First-principles data

PBEsol run on TaNbC2 (P-3m1, no. 164) finished: calculated band gap = 0.00 eV
WC run on Zn2PI (R3m) finished: calculated band gap = 0.93 eV